Task: estimate the r2SCAN meta-GGA result for Hf3CO4 (space group Pnma).
Answer: shear modulus 113 GPa and Young's modulus 290 GPa

Q: What does r2SCAN+U give for double perovskite Sr2NiIrO6 (space group P21/c)?
A: The shear modulus is 62 GPa and the Young's modulus is 164 GPa.